First-principles data

Calculations on Pd on Hf's site in monoclinic HfO2 (P21/c) (net spin 1 μB at charge -1 and 0 μB at charge -2, in a metastable form at charge -2) with DFT (r2SCAN) (remark: a lower electronic state was found; such values missed their lab check) yield a reorganization energy in charge state -1, from the optimized geometry of charge state -2 of 0.98 eV, a S (q = -1, from the q = -2 geometry) of 24, an effective mode energy in charge state -1, one-dimensional -1/-2 configuration coordinate of 33 meV, a reorganization energy in charge state -2, from the optimized geometry of charge state -1 of 0.97 eV, a S (q = -2, from the q = -1 geometry) of 26 and an effective mode energy in charge state -2, one-dimensional -1/-2 configuration coordinate of 31 meV.
With DFT (r2SCAN), we obtain for V_Si in alpha-quartz SiO2 (spin magnetic moments of 1 and 0 μB in charge states -3 and -4, respectively, metastable in charge state -3) (remark: an unsure charge correction; less sure for a partly filled level; such values missed their lab check) a reorganization energy in charge state -3, from the optimized geometry of charge state -4 of 0.74 eV, a S (q = -3, from the q = -4 geometry) of 13, an effective mode energy in charge state -3, one-dimensional -3/-4 configuration coordinate of 41 meV, a reorganization energy in charge state -4, from the optimized geometry of charge state -3 of 0.77 eV, a S (q = -4, from the q = -3 geometry) of 13 and an effective mode energy in charge state -4, one-dimensional -3/-4 configuration coordinate of 44 meV.
Calculations on a vacancy of C in 4H-SiC (P63mc) (on the quasi-cubic site of C, net spin 0 μB at charge 0 and 1 μB at charge -1) with HISS (remark: one charge is never the lowest (negative U); such values missed their lab check) yield a reorganization energy in charge state 0, from the optimized geometry of charge state -1 of 0.75 eV, a S (q = 0, from the q = -1 geometry) of 19, an effective mode energy in charge state 0, one-dimensional 0/-1 configuration coordinate of 35 meV, a reorganization energy in charge state -1, from the optimized geometry of charge state 0 of 0.61 eV, a S (q = -1, from the q = 0 geometry) of 18 and an effective mode energy in charge state -1, one-dimensional 0/-1 configuration coordinate of 30 meV.
With DD-r2SCAN, we obtain for Se_Si in Si (spin-polarized, total moment 0 μB at charge state +2 and 1 μB at charge state +1) (remark: such values missed their lab check) a reorganization energy in charge state +2, from the optimized geometry of charge state +1 of 0.03 eV, a S (q = +2, from the q = +1 geometry) of 0.79, an effective mode energy in charge state +2, one-dimensional +2/+1 configuration coordinate of 37 meV, a reorganization energy in charge state +1, from the optimized geometry of charge state +2 of 0.03 eV, a S (q = +1, from the q = +2 geometry) of 0.79 and an effective mode energy in charge state +1, one-dimensional +2/+1 configuration coordinate of 37 meV.
With HISS, we obtain for As on Si's site in beta-Si3N4 (P63/m) (net spin 1 μB at charge -2 and 0 μB at charge -3) (remark: it has rearranged away from the named sites; one charge is never the lowest (negative U); such values missed their lab check) a reorganization energy in charge state -2, from the optimized geometry of charge state -3 of 1.26 eV, a S (q = -2, from the q = -3 geometry) of 31, an effective mode energy in charge state -2, one-dimensional -2/-3 configuration coordinate of 36 meV, a reorganization energy in charge state -3, from the optimized geometry of charge state -2 of 1.17 eV, a S (q = -3, from the q = -2 geometry) of 29 and an effective mode energy in charge state -3, one-dimensional -2/-3 configuration coordinate of 35 meV.